Computed values

tetragonal ordered Cd₀.₅Hg₀.₅Te [P4̄m2]
functional: r²SCANh
calculated band gap: 0.8 eV

monoclinic Ba₂Fe₃O₇Y [C2/m]
functional: PBE+U
calculated k-mesh bandgap (can be wider than the actual bandgap, values under 0.1 eV given as 0): 1.36 eV